Calculations on H2 adsorbed on Co/Si-terminated CoSi(100) precovered with 13.7 Si per nm² (1.17 nm² cell) with r2SCAN+rVV10//rev-vdW-DF2 (remark: the same calculation in rev-vdW-DF2 missed its lab check on clean surfaces; the slab's lower magnetic state isn't used) yield an adsorption energy (negative if bound) of -0.05 eV.
Calculations on MoOCl4 adsorbed on Cl-precovered Mo(321) with 7.2 Cl atoms per nm² (A = 1.11 nm²) with rev-vdW-DF2 (remark: this method missed its lab check on clean surfaces; an adsorbed state may be short-lived; it may split as it lands) yield an adsorption energy (negative if bound) of -2.91 eV and a change in adsorption energy from the clean surface (positive if weaker) of 3.96 eV.